Computed values

## Ca6(Te2O6)(TeO3)2Br4 (C2/m)
r2SCAN results
tellurium 5s occupation number per atom: 1.3
normalized first moment of the occupied Te 5s projected density of states about the VBM: -8.00 eV
tellurium 5p occupation number per atom: 2.0
normalized first moment of the occupied Te 5p projected density of states about the VBM: -4.00 eV
bromine 4p occupation number per atom: 5.7
normalized first moment of the occupied Br 4p projected density of states about the VBM: -1.21 eV

## C3H7NO4 (Pna21)
r2SCAN+rVV10 results
EFG tensor eigenvalue V_zz for N: -3.46 ×10²¹ V/m²
N quadrupolar asymmetry parameter η_Q: 0.08
absolute value of the nuclear quadrupole coupling constant of nitrogen: 1.71 MHz
highest ν_NQR(N): 1.32 MHz